| formula | space group | system | functional | remark | result | expt. |
|---|---|---|---|---|---|---|
| orthorhombic S3Zr | Cmcm | pressurized to 4.5 GPa | rMS-RPBEl | - | calculated band gap 0.9 eV | S3Zr (monoclinic, P21/m) at ambient pressure: optical gap = 2.17 eV (single crystal, optical transmission) |
| hexagonal La3O | P6322 | - | SevenNet-l3i5 (machine-learned potential) | - | energy of formation -1.4 eV per atom | - |
| ScHfCoNi | F-43m | - | optB86b-vdW | - | density of states within about 0.2 eV of the Fermi level 0.858 states/eV per atom; mean Fermi velocity 4.095 10⁵ m/s | - |
| AlB2NSb2 | P3m1 | - | LDA | - | energy of formation -0.1 eV per atom | - |
| C10H4Cl2N4Se4 | P21/c | on the lattice of C10H4Cl2N4S4 | B3PW91 | - | calculated smallest direct gap 2.525 eV | - |
| trigonal BrCaO6Rh | P312 | biaxially strained by -1.2% in the (0001) plane | HSE06 | doubtful: two programs disagree under PBEsol | mean distance to the nearest neighbour 1.879 Å | - |
| hexagonal AsC2SeV4 | P-6m2 | - | r²SCAN | - | density of states within about 0.2 eV of the Fermi level 0.650 states/eV per atom | - |
| 3R-CaSi2 | R-3m | - | r²SCAN | - | elastic constant C13 23.94 GPa; elastic constant C33 142.7 GPa; elastic constant C44 46.97 GPa; Poisson's ratio (Hill average) 0.193; longitudinal speed of sound in a polycrystal 7.553 km/s; transverse speed of sound in a polycrystal 4.661 km/s | - |
| trigonal Ga3SSe2 | P3m1 | biaxially strained by +0.75% in the (0001) plane | HSE06+D3 | doubtful: the cell may not be fully relaxed | volume 24 Å³ per atom | - |
| monoclinic Ge3Mg2S6Zn | P2/m | - | r²SCAN | - | density of states within about 0.4 eV of the Fermi level 0.038 states/eV per atom | - |
| monoclinic Ge2La3Sn4 | C2/m | - | OFR2 | doubtful: it includes the strain energy of another functional's geometry | energy of formation -0.6 eV per atom | - |
| monoclinic AsCuLiRb | P21/m | biaxially strained by +1% in the (001) plane | SevenNet-l3i5 (machine-learned potential) | - | energy relative to the unstrained cell 0.607 meV/atom; mean in-plane stress, positive in tension 0.370 GPa | - |